With hybrid DFT (HSE06), we obtain for the (100) surface of Pd8Al2Sb (palladium aluminum antimonide) (C2/m, monoclinic) (film 19.8 angstroms in thickness) (remark: doubtful: it includes the strain energy of another functional's geometry) a γ_surf of 1.59 J/m². With r2SCAN+SOC, we obtain for the (311) surface of intermetallic BaBi3 (Pm-3m, cubic) (film 7.6 angstroms in thickness) (remark: doubtful: it includes the strain energy of another functional's geometry) a γ_surf of 0.35 J/m². Calculations on the (010) surface of MgSbSe2I (C2/m, monoclinic) (film 4.0 angstroms in thickness) with DFT (LDA) (remark: doubtful: it includes the strain energy of another functional's geometry) yield a γ_surf of 0.38 J/m². With hybrid DFT (HSE06), we obtain for the (010) surface of SrCaHgP2 (strontium calcium mercury phosphide) (Cmc2_1, orthorhombic) (film 8.3 angstroms in thickness) a γ_surf of 0.79 J/m². Calculations on the (100) surface of NbW2 (Cmmm) (9.6 Å film) with DFT (r2SCAN) yield a γ_surf of 3.79 J/m². Calculations on the (11-20) surface of YScPd4Sn2 (R-3m) (11.6 Å film) with r2SCAN+SOC (remark: doubtful: it includes the strain energy of another functional's geometry) yield a γ_surf of 1.16 J/m². With optPBE-vdW, we obtain for the (111) surface of Ni8N (nickel nitride) (Fm-3m, cubic) (film 8.2 angstroms in thickness) (remark: doubtful: it includes the strain energy of another functional's geometry) a γ_surf of 2.00 J/m². Calculations on the (11-20) surface of YInSnBr6 (yttrium indium tin bromide) (P312, trigonal) (film 14.8 angstroms in thickness) with PET-OMAD-S (machine-learned potential) yield a γ_surf of 0.18 J/m². Calculations on the (110) surface of intermetallic Ti3AuAl2 (P4/mmm, tetragonal) (film 8.0 angstroms in thickness) with DFT-PBEsol yield a γ_surf of 1.87 J/m². With DFT-PBEsol, we obtain for the (110) surface of La2InGe (Amm2) (9.4 Å film) a γ_surf of 0.88 J/m². Calculations on the (001) surface of intermetallic Ti5Co6Ni (Immm, orthorhombic) (film 5.9 angstroms in thickness) with r2SCAN+rVV10 (remark: doubtful: it includes the strain energy of another functional's geometry) yield a γ_surf of 2.71 J/m². With DFT-PBEsol, we obtain for the (010) surface of SrZnO2 (strontium zinc oxide) (Pnma, orthorhombic) (film 6.6 angstroms in thickness) a γ_surf of 0.99 J/m². With DFT (r2SCAN), we obtain for the (010) surface of Pd4Te (palladium telluride) (Fdd2, orthorhombic) (film 13.2 angstroms in thickness) (remark: doubtful: it includes the strain energy of another functional's geometry) a γ_surf of 0.59 J/m². Calculations on the (110) surface of Sn2HgS3 (tin mercury sulfide) (I4/mmm, tetragonal) (film 11.5 angstroms in thickness) with vdW-DF-cx (remark: doubtful: it includes the strain energy of another functional's geometry) yield a γ_surf of 0.36 J/m². Calculations on the (110) surface of intermetallic PdZn5 (Amm2, orthorhombic) (film 7.0 angstroms in thickness) with hybrid DFT (HSE06) (remark: doubtful: it includes the strain energy of another functional's geometry) yield a γ_surf of 0.69 J/m². With DFT (r2SCAN), we obtain for the (110) surface of PtPd8As2 (platinum palladium arsenide) (C2/m, monoclinic) (film 7.7 angstroms in thickness) a γ_surf of 1.40 J/m².